DFT results

P42/nmc-phase Hf0.25Zr0.75O2 whose cation sites are 12.5% Gd and whose O sites are 3.12% vacant, the vacancies compensating the dopant, fully relaxed Zr21Hf7Gd4O62 supercell, one special quasi-random structure by r2SCAN+rVV10 (remark: this method missed its lab check; the tetragonal cell is distorted, and is tetragonal only on average) → one third of the trace of the static dielectric tensor at fixed strain 34.2, minimum principal value of the static relative permittivity tensor at fixed strain 28.6, intermediate principal clamped static permittivity ε^S 35.3, largest principal static relative permittivity ε^S 38.8
reaction Hf(OH)3(OHf(OH)3) + H2O = 2 Hf(OH)4 in aqueous medium, purely implicit solvation in pure water, undissociated molecules at 1 M by LC-ωPBE-D3(BJ)/SMD//B3LYP-D4 (remark: checked against only a few measurements) → reaction free energy at 25 °C 4.1 kJ/mol
InPdLu [No. 189] by r2SCAN with spin–orbit coupling (remark: not checked against measurements) → ħ²ω_p² (Drude, E ∥ a) 10.4 eV², (ħω_p,c)² 28.6 eV²
amorphous In2O3, In atom (bonded to 6 O; 2.84 Å from the defect) at interstitial H (charge -1; as H on metal; nearest metals In at 1.9 Å, In at 2.0 Å, In at 2.8 Å, In at 2.8 Å and In at 3.1 Å) by DFT (r2SCAN) (remark: such values missed their lab check, which had only other elements; a learned potential made the glass; usually not the lowest form at this charge; includes a lasting rearrangement of the glass) → indium-115 quadrupolar coupling C_Q 309 MHz, electric field gradient asymmetry parameter 0.53
amorphous Si3N4 with NH2 and NH surface densities of 4.3 and 4.3 nm⁻², etch step (*N)2SiF2 + H2O(g) → (*N)SiF2(OH) + *NH (H2O breaking the Si-N back bond; once the site has reacted with 1 HF), central Si with r(Si–F) = 1.59, 1.61 Å and r(Si–N) = 1.73, 1.75 Å before reaction, scissile bond 1.73 Å, A_cell = 1.16 nm² by RPBE//r2SCAN+rVV10 (remark: r2SCAN+rVV10 missed its lab check on barriers; its edge-sharing tetrahedra may be unusually reactive; one patch of a glass that a learned potential made; one site of one small amorphous model; the surface is metastable, as it has a lower form) → forward barrier from the adsorbed state 1.69 eV, relative TS energy (separated reactants = 0) 1.66 eV, backward barrier 0.43 eV
shorted MFM capacitor with a Pca21 ZrO2(001) ferroelectric layer and SrVO3(001) electrodes (VO2 termination), 8 cation planes thick, cubic perovskite SrVO3 strained to fit the film, abrupt single-domain model, polarization counted from cubic fluorite by spin-polarized r2SCAN+rVV10 on geometries relaxed without spin (remark: the same calculation in HSE06 missed its lab check; the electrode is strained by up to 6.3%; an electrode reconstructed; sensitive to spin) → electron barrier Φe at the interface with negative bound polarization charge 2.15 eV, electron injection barrier at the electrode to which the polarization points 2.97 eV, hole barrier height for polarization directed away from the interface 2.28 eV, p-type Schottky barrier with polarisation pointing towards the interface 1.46 eV
free-standing (011) slab of polar orthorhombic (Pca21) HfO2 with 4 cation layers, polar axis [001], adsorbed species: OH⁻ (positive face) and H⁺ (negative face), 1 each per 37 Å² by r2SCAN+rVV10 (remark: not checked against measurements) → surface energy per unit area (mean of both faces, relative to the crystal and free H2O at 0 K) 1.36 J m⁻², formation energy relative to monoclinic P21/c bulk and gas-phase H2O at 0 K 832.8 meV per cation, E(parent bulk) − E(monoclinic P21/c bulk) 44.8 meV per cation, H2O adsorption energy per pair of charges placed on the faces, relative to the clean slab (negative if exothermic) -3.549 eV
Ta(NMe2)5 adsorbed on Si(100)-(2×1), with one OH and one H on each dimer, and every OH on the same side of the row, molecular adsorbate, areal density 0.85 nm⁻² by r2SCAN+rVV10 → surface deformation energy 0.19 eV, E_def(adsorbate) 0.73 eV, interaction energy between the distorted adsorbate and distorted surface -1.81 eV, non-local van der Waals contribution to the adsorption energy -0.82 eV